compound & symmetry & theory & remark & result \\
\hline
ordered Mg₁.₂₅Cd₀.₇₅C & P4̄3m & HISS & - & hole mass (harmonic mean over directions) 0.470 m_e; shear modulus (Hill average) 53.58 GPa; Young's modulus (Hill average) 137.7 GPa; highest zone-centre vibration of the computed cell 516.8 cm⁻¹; Poisson's ratio (Hill average) 0.285; longitudinal speed of sound in a polycrystal 5.976 km/s \\
ZnInGaTe₄ & I4̄ & r2SCAN meta-GGA & - & hole mass (harmonic mean over directions) 0.243 m_e \\
Rb₂Be₂Br₅Cl & Cm & r2SCAN meta-GGA & - & hole mass (harmonic mean over directions) 1.699 m_e; highest zone-centre vibration of the computed cell 540.6 cm⁻¹; energy of mixing from RbBeCl3 and RbBeBr3 in the Cmc21 structure -0.324 meV/atom \\
ordered AlAs₀.₅Sb₀.₅ & P3m1 & AM05 & - & hole mass (harmonic mean over directions) 0.226 m_e \\
LaYO₄ & Cm & BLYP & doubtful & hole mass (harmonic mean over directions) 1.755 m_e \\
ordered In₀.₅Al₀.₅O & Pna2₁ & DFT (PBEsol) & - & hole mass (harmonic mean over directions) 0.431 m_e; shear modulus (Hill average) 29.61 GPa; Young's modulus (Hill average) 68.13 GPa; Poisson's ratio (Hill average) 0.150; longitudinal speed of sound in a polycrystal 3.970 km/s \\
Pt2Ge2TeS & P21 & r2SCAN meta-GGA & - & hole mass (harmonic mean over directions) 0.219 m_e; highest zone-centre vibration of the computed cell 302.5 cm⁻¹; energy of mixing from PtGeTe and PtGeS in the P213 structure 65.56 meV/atom \\
In₄Si₃GeO₁₄ & Pm & r2SCAN meta-GGA & doubtful & hole mass (harmonic mean over directions) 4.007 m_e \\
Mg₂SnGeO₆ & R3 & r2SCAN+D3(BJ) & - & hole mass (harmonic mean over directions) 1.875 m_e \\
CsAlSe₃ & Cc & AM05 & - & hole mass (harmonic mean over directions) 1.531 m_e \\
Ba₃NF₃ & P2₁/m & MS1 & - & hole mass (harmonic mean over directions) 2.978 m_e \\
CsCa2TaO5 & Immm & HSE06 hybrid DFT & doubtful & hole mass (harmonic mean over directions) 1.728 m_e \\
CsAlTe₂ & C2/c & HSE12s & - & hole mass (harmonic mean over directions) 0.974 m_e \\
Ag2HgI4 & P-42m & GFN1-xTB (tight binding) & - & hole mass (harmonic mean over directions) 0.969 m_e \\
In₂S₂BrI & Cm & DFT-LDA & doubtful & hole mass (harmonic mean over directions) 0.628 m_e \\
LiHfPtTl & F-43m & r2SCAN meta-GGA & - & hole mass (harmonic mean over directions) 0.459 m_e \\
Mg₂Ge₂AsP₃ & C2 & DFT-LDA & - & hole mass (harmonic mean over directions) 0.236 m_e; energy of mixing from MgGeP2 and MgGeAs2 in the I-42d structure 2.797 meV/atom \\
SrCdSn2O6 & R3 & r2SCAN meta-GGA & doubtful & hole mass (harmonic mean over directions) 2.518 m_e \\
CsRbK₂CdAs₂ & R3m & DFT (PBEsol) & - & hole mass (harmonic mean over directions) 1.332 m_e \\
InSiS3 & P-31m & r2SCAN+D3(BJ) & - & hole mass (harmonic mean over directions) 1.672 m_e \\
Y₂InCu₃O₆ & C2/m & DFT (PBEsol) & doubtful & hole mass (harmonic mean over directions) 2.663 m_e \\
FrCdICl₂ & P4/mmm & LAK & - & hole mass (harmonic mean over directions) 1.074 m_e \\
Zr3PtS4Se4 & P3m1 & rVV10 & - & hole mass (harmonic mean over directions) 0.529 m_e; highest zone-centre vibration of the computed cell 301.0 cm⁻¹ \\
In₂ZnHfN₄ & Pm & DFT-LDA & - & hole mass (harmonic mean over directions) 0.380 m_e \\